crystal	symmetry	system	method	remark	result
Cd3HgSe2Te2	P3m1	-	HSE06 hybrid DFT	-	theoretical band gap 0.6 eV
graphite (carbon)	P63/mmc	sheared by +3.6% between the [11-20] and [0001] axes	r2SCAN+rVV10	-	energy relative to the unstrained cell 0.182 meV/atom; shear stress 0.187 GPa
Hf2MoAu	P4/mmm	-	DFT-LDA	-	volume 18 Å³ per atom
Ag4In3GaO8	P-3m1	-	DFT (PBEsol)	-	bulk modulus 129 GPa
B2Ga2Al3As7	R3m	-	r2SCAN meta-GGA	-	volume 20 Å³ per atom
Y3PtNi2	P4/mmm	-	DFT-LDA	-	theoretical band gap 0.0 eV
Ba4BiTe2Br	I4/mmm	-	r2SCAN meta-GGA	-	lowest optical phonon at the zone centre (negative if imaginary) 40.73 cm⁻¹
PtCdAg2	P-6m2	-	DFT (PBEsol)	doubtful	resistivity at 300 K 5 μΩ cm
BaAuGa2Si	I4mm	-	DFT (PBEsol)	-	resistivity times mean free path, ρλ (in the basal plane) 14.29 10⁻¹⁶ Ω m²; resistivity times mean free path, ρλ (along c) 27.00 10⁻¹⁶ Ω m²; Poisson's ratio (Hill average) 0.315; longitudinal speed of sound in a polycrystal 3.773 km/s; transverse speed of sound in a polycrystal 1.962 km/s; elastic Debye temperature 235.9 K
Co6Zn3Si2Ge	Cmmm	-	PBEsol+DMFT	-	largest lasting moment of a d shell in the paramagnet 0.179 μB; largest instantaneous moment of a d shell 1.325 μB; mass enhancement of the quasiparticles 1.445
Zn3Hg3Se2S4	Cm	-	HISS	-	lowest optical phonon at the zone centre (negative if imaginary) 29.25 cm⁻¹
YZrCu2Ga2	P-6m2	-	DFT (PBEsol)	-	formation energy -0.5 eV per atom
CdTi2C	R3m	-	HSE06 hybrid DFT	-	formation energy -0.6 eV per atom
ScTaO4	C2/c	-	r2SCAN+D3(BJ)-ATM	-	mean electronic relative permittivity 4.878; long-wavelength refractive index (mean over directions) 2.209
silicon(IV) selenide (SiSe2)	Ibam	using the SiS2 cell parameters	HSE06+D3	-	mean distance to the nearest neighbour 2.256 Å; mean distance from the Se site to its 2 nearest neighbours 2.256 Å
Ti2GaC	R-3m	-	PET-MAD-S 1.6 (machine-learned potential)	-	lowest optical phonon at the zone centre (negative if imaginary) 136.4 cm⁻¹
GaB2P3	P3m1	-	r2SCAN meta-GGA	-	volume 14 Å³ per atom
HfZrInN	P-3m1	-	DFT (PBEsol)	-	elastic constant C33 246.0 GPa; elastic constant C44 98.37 GPa; Poisson's ratio (Hill average) 0.250; longitudinal speed of sound in a polycrystal 5.241 km/s; transverse speed of sound in a polycrystal 3.027 km/s; elastic Debye temperature 391.2 K
Ba3LaO4	C2/m	(001) biaxial strain, ε = -4.5%	r2SCAN meta-GGA	-	longest distance from La to its first shell of neighbours 2.523 Å; strain normal to the (001) plane 3.681 %
K2PtAs2	Cmcm	using the K2PtP2 cell parameters	HSE06 hybrid DFT	without LO-TO splitting	highest zone-center phonon frequency 301 cm⁻¹
Li2SrBr4	C2/m	-	DD-PBE0	-	theoretical band gap 7.4 eV
LuMoO4Cl	P-1	(001) biaxial strain, ε = +2%	DFT (PBEsol)	-	volume 17 Å³ per atom
PtAg3	Pm-3m	P = 8 GPa	DFT (PBEsol)	-	density of states within about 0.2 eV of the Fermi level 0.306 states/eV per atom; mean Fermi velocity 8.028 10⁵ m/s
In3GaNAs3	P3m1	-	PET-OMat-S (machine-learned potential)	-	bulk modulus 58 GPa